Simulation summary

Q: What does transition-state theory on r²SCAN+rVV10 give for the reaction MoOCl4 → MoOCl3* + Cl* on amorphous Al2O3 with 7.2 OH per nm² (1.11 nm² cell, gas at 10 Pa) (remark: this method missed its lab check on sticking probabilities; includes a surface proton's move; one patch of a glass that a learned potential made; the product can fall back, so it assumes a further step that takes 1 s; the saddle may be that of another motion; the slab has a lower form; with estimated vibrations)?
A: The base-10 logarithm of the per-site net rate in s⁻¹ at 150 °C, assuming no competing reactions is -1.8, the base-10 logarithm of the per-site net rate in s⁻¹ at 250 °C, assuming no competing reactions is -1.2, the base-10 logarithm of the per-site net rate in s⁻¹ at 350 °C, assuming no competing reactions is -2.7 and the base-10 logarithm of the per-site net rate in s⁻¹ at 450 °C, assuming no competing reactions is -4.2.

Q: What does transition-state theory on optB88-vdW//r²SCAN+rVV10 give for the reaction O-H* + MoCl5 → O-MoCl4* + HCl at a full inhibitor layer of butylphosphonic acid (bound by BuPO3H2 + OH* → PC4H10O3* + H2O; 3.3 per nm²) on amorphous HfO2 with 6.7 OH per nm² (1.19 nm² cell, gas at 10 Pa) (remark: not checked against measurements; a higher saddle may lie on the way; an unconfirmed saddle; one patch of a glass that a learned potential made; the separated products may be too high; with estimated vibrations)?
A: The base-10 logarithm of the per-site net rate in s⁻¹ at 250 °C, assuming no competing reactions is -2.9, the base-10 logarithm of the per-site net rate in s⁻¹ at 400 °C, assuming no competing reactions is -2.5 and the base-10 logarithm of the per-site net rate in s⁻¹ at 550 °C, assuming no competing reactions is -2.1.

Task: estimate the transition-state theory on optB88-vdW//r²SCAN+rVV10 result for the reaction [C2H3O2]* + WCl5 → Cl* + [C2H3O2]WCl4* at a full inhibitor layer of acetic acid (bound by AcOH → C2H3O2* + ½ H2; 7.4 per nm²) on bare W(110) surface (1.48 nm² cell, gas at 10 Pa) (remark: not checked against measurements; from a constrained structure, not a true saddle; the adsorbed precursor is ionized, so this holds only at about one per cell; the final products' energy is unknown; with estimated vibrations).
Answer: base-10 logarithm of the per-site net rate in s⁻¹ at 250 °C, assuming no competing reactions -30.8, base-10 logarithm of the per-site net rate in s⁻¹ at 400 °C, assuming no competing reactions -24.1 and base-10 logarithm of the per-site net rate in s⁻¹ at 550 °C, assuming no competing reactions -19.8

Task: estimate the transition-state theory on HSE06-D3(BJ)//r²SCAN+rVV10 result for the reaction O-H* + HfCpCl3 → O-HfCl3* + CpH (HfCpCl3 = trichloro(cyclopentadienyl)hafnium) at a full inhibitor layer of (dimethylamino)trimethylsilane (bound by SiMe3(NMe2) + H* → SiC3H9* + C2H7N; 2.8 per nm²), less one molecule per cell, on amorphous SiO2 surface with an OH density of 4.1 nm⁻² (1.45 nm² cell, gas at 10 Pa) (remark: not checked against measurements; one patch of a glass that a learned potential made; the slab has a lower form; with estimated vibrations).
Answer: base-10 logarithm of the per-site net rate in s⁻¹ at 150 °C, assuming no competing reactions -11.1, base-10 logarithm of the per-site net rate in s⁻¹ at 250 °C, assuming no competing reactions -9.4 and base-10 logarithm of the per-site net rate in s⁻¹ at 350 °C, assuming no competing reactions -8.3